DFT results

hexagonal IrAl₃ (P6₃/mmc), suspended (11-20)-oriented film, 1.07 nm in thickness,, 5-layer slab at 300 K, current in the [1-100] direction | PBEsol + non-self-consistent spin-orbit coupling on rescaled r2SCAN geometries (remark: not checked against measurements) | width-normalized ballistic conductance 4.60 G₀/nm | ballistic electrical conductance divided by cross-section area 0.334 ×10¹⁵ S/m² | ballistic conductance per unit area normalised by its bulk value 1.28 | (σ/τ)/(σ/τ)_bulk at equal constant τ 1.12
Pd segregant at the O-terminated Rh(111)/SiO₂(0001) coincidence interface (SiO₂ as α-quartz), most stable site, solute coverage 1 atom per 0.81 nm², 13:4 coincidence cell, 13.9° rotation, SiO₂ strained -1.5% and -1.5% | DFT-r2SCAN (remark: an idealized interface, with no sites tried inside the SiO2) | closest Pd-Rh separation at the solute atom 2.69 Å | closest Pd-O separation at the solute atom 2.95 Å | closest Pd-Si separation at the solute atom 3.33 Å | Q_Bader(Pd solute) 0.01 e | Hirshfeld magnetic moment of the palladium solute 0.00 μ_B | V_Vor(Pd solute) 16.4 Å³
α-quartz SiO2(10-10) with 7.6 vicinal silanols per nm², Ga atom (bonded to 3 C, and to O of the surface) of intact adsorbed GaMe3, coverage 0.76 per nm² | r2SCAN+rVV10 | minimum bond distance r_min(Ga–C) 1.97 Å | largest bond length d(Ga–C) 1.98 Å | interatomic distance of the Ga-O bond (adsorbate to substrate) 2.18 Å | Δz above the uppermost heavy atom of the adsorbate-free surface 2.1 Å
a-InZnO (In:Zn = 2:1), O atom (bonded to 3 In and 1 Zn; 2.90 Å from the defect) at an O vacancy (charge 0; the missing O was bonded to 3 In; nearest metals In at 1.7 Å, In at 2.3 Å, In at 2.5 Å, In at 3.0 Å and In at 3.2 Å) | HSE06 on r2SCAN geometries (remark: such values missed their lab check; a learned potential made the glass; the structure isn't a minimum in HSE06) | ¹⁷O quadrupole coupling C_Q (eQV_zz/h) 3.33 MHz
additional Br atom in a-Ta₃₆Si₁₄N₅₀, in one cell, at the most stable site, with nearby atoms Ta 2.60, Ta 2.65, Ta 2.75, N 2.82, Ta 2.91, N 2.92, N 2.93, N 2.99 Å away, without zero-point energy | DFT-r2SCAN (remark: not checked against measurements; a most stable site has a host atom moved to another place, and a lower one may have been missed; a learned potential made the glass) | lowest site solution energy per atom referenced to gaseous Br₂ -0.69 eV
CO₂ on bare tetragonal rutile SnO₂(110), undissociated, 0.78 molecules/nm² | r2SCAN+rVV10 | Bader charge on the adsorbate (net, positive for electron loss) -0.17 e | shift in the local vacuum level above the surface upon adsorption 0.58 eV
clean Ru(0001), band of the C-H stretch of CH3 bonded to Al and Ru (one mode per cell) at the reacting site after the step AlMe3 → AlMe2* + Me*, 1.0 nm² surface cell | r2SCAN+rVV10 (remark: not checked against measurements; the product may have lower forms) | out-of-plane IR intensity per cell 6.7 km/mol
TaN (P-62m), S migration by the interstitial mechanism, at rest S takes a site of N and pushes that atom out, in the fastest direction, along [001], under 1 bar each of H2S and H2, as if the solution stayed dilute and no compound formed | r2SCAN+rVV10 + harmonic transition-state theory on rescaled r2SCAN geometries and vibrations (remark: not checked against measurements; the small cell strains the interstitial, raising its energy; the small cell strains the saddle, raising its energy; one saddle of the network is mostly a move of host atoms, with an assumed prefactor; a lower path may have been missed) | log₁₀[Φ/(atoms m⁻¹ s⁻¹)] at 100 °C -105.1 | log₁₀[Φ/(atoms m⁻¹ s⁻¹)] at 400 °C -49.8 | log₁₀[Φ/(atoms m⁻¹ s⁻¹)] at 800 °C -24.0